First-principles data

Compound; Symmetry; Case; Functional; D(E) averaged from about 0.2 eV below to about 0.2 eV above EF [states/eV per atom]
Y2AlSi2; Immm; +0.5% biaxial strain in the (001) plane; SCAN+rVV10; 0.458